Task: estimate the DFT (r2SCAN) result for orthorhombic Ir4Zn9Zr11 (space group Cmmm).
Answer: ω_p 2.43 eV, Fermi velocity v_F (rms) 2.98 ×10⁵ m/s, product of electrical resistivity ρ and carrier mean free path λ 27.8 ×10⁻¹⁶ Ω m², smallest intraband plasma frequency 1.38 eV, ω_p,max 3.41 eV and electrical resistivity times electron mean free path (ρ·λ) for transport along the best axis 15.9 ×10⁻¹⁶ Ω m²

Task: estimate the r²SCAN+rVV10 result for rhombohedral LiNa4Pa3Se8 (space group R-3m).
Answer: per-atom electron population of the occupied Pa(6d) states 2.4, per-atom electron population of the occupied Pa(5f) states 1.8, centroid of the occupied Pa 5f PDOS (E_F = 0) -1.12 eV, per-atom electron population of the occupied Se(4p) states 4.7 and centroid of the occupied Se 4p PDOS (E_F = 0) -3.48 eV

Task: estimate the r²SCAN+rVV10 shifted to the HSE06 gap result for monoclinic Cu3I2O6Te2 (space group C2/m).
Answer: calculated absorption threshold measured from the band-gap energy 0.25 eV, photon energy at which the direct absorption coefficient reaches 10 μm⁻¹ 2.90 eV, direct-transition absorption coefficient α(589 nm) 0.00 per μm and ideal solar cell efficiency η (thickness L = 0.5 μm, direct absorption) 6.4 %

Task: estimate the DFT (r2SCAN) result for orthorhombic Cu2La3Ni2Si4 (space group Immm).
Answer: CIELAB lightness 70, CIELAB a* (+ red, − green) 0.00, b* (CIELAB color) 1 and colour coordinate C* (CIELAB) 1